non-crystalline InGaZnO<sub>4</sub> formed by cooling at 270 kelvin per picosecond, O atom (bonded to 2 Ga and 1 Zn; 3.69 Å from the defect) at interstitial H (charge +1; as a hydroxyl; nearest metals Ga at 2.6 Å, Zn at 2.7 Å, In at 2.7 Å, In at 3.0 Å and In at 3.0 Å) | DFT (r2SCAN) (remark: not checked against measurements; a learned potential made the glass; includes a lasting rearrangement of the glass; without the cell's charged background, about 0.2 eV higher per unit of positive charge; with the core hole its sign may differ) | O 1s binding energy shift in the initial-state approximation, relative to the O mean in the pristine film: 0.26 eV | initial-state O 1s core-level shift (CLS) from the same atom's binding energy in the pristine structure: 0.00 eV
amorphous In-Ga-Zn oxide (In:Ga:Zn = 10:1:1), O atom (bonded to 3 In; 2.47 Å from the defect) at interstitial H (charge +1; as a hydroxyl; nearest metals In at 2.5 Å, In at 2.6 Å, In at 2.6 Å, In at 2.9 Å and In at 3.1 Å) | DFT (r2SCAN) (remark: not checked against measurements; a learned potential made the glass; without the cell's charged background, about 0.2 eV higher per unit of positive charge; with the core hole its sign may differ) | O 1s binding energy shift in the initial-state approximation, relative to the O mean in the pristine film: 0.07 eV | initial-state O 1s core-level shift (CLS) from the same atom's binding energy in the pristine structure: 0.07 eV